Mo2AlGe3 [C2]
functional: r2SCAN
formation energy from the elements: -0.16 eV atom⁻¹

IrPt3Ag4As [Amm2]
functional: r2SCAN+rVV10
volumetric mass density: 14.61 g/cc
atomization energy per atom: 4.63 eV atom⁻¹
DOS at EF: 0.397 per eV per atom

BaPo [P63/mmc], temperature: 900, bands: hse06, carriers: electrons, doping: 19
functional: perturbation theory (r2SCAN)
ε_inf specified in the AMSET settings: 6.1

NiWO4 [P-1]
functional: derived from displacements and Berry phases for the dielectric response (r2SCAN+U)
lowest polar phonon frequency: 136 cm^-1